1. GaAlBi2 (No. 115), using the GaAlSb2 cell parameters: PBE+D3(BJ) (remark: without LO-TO splitting) highest phonon wavenumber at q = 0 (without LO–TO splitting) 323 1/cm
2. BAlPSb (No. 25): PET-OMat-S (machine-learned potential) (remark: without LO-TO splitting) highest phonon wavenumber at q = 0 (without LO–TO splitting) 591 1/cm
3. MgSnO3 (No. 161), -3% axial strain along [0001] at fixed cross-section: PET-OMat-S (machine-learned potential) (remark: without LO-TO splitting) highest phonon wavenumber at q = 0 (without LO–TO splitting) 666 1/cm
4. Sr2PbTiO6 (No. 87): SevenNet-l3i5 (machine-learned potential) (remark: without LO-TO splitting) highest phonon wavenumber at q = 0 (without LO–TO splitting) 704 1/cm